HSE06+D3(BJ) run on ordered Ge₀.₇₅Si₀.₂₅C in P6̄m2, neutral silicon vacancy, 32-atom supercell, referenced to the pure elements (remark: doubtful: it includes the strain energy of another functional's geometry) finished: defect formation energy = 8.25 eV